Calculations on TiSnCl<sub>6</sub> in R-3, #148 with a fit to the RPA's screening (on r2SCAN's bands) yield an inverse range of the screening of 1.19 Å⁻¹. Calculations on PZT 50/50 (Pb<sub>2</sub>ZrTiO<sub>6</sub>) in Amm2, #38 with a fit to the RPA's screening (on r2SCAN's bands) yield an inverse range of the screening of 1.38 Å⁻¹.